First-principles data

* VFeCoGa (P4/nmm): r²SCAN (remark: doubtful: the cells may be in different spin or electronic states, so their differences needn't come from the stated change) atomic volume 12 Å^3/atom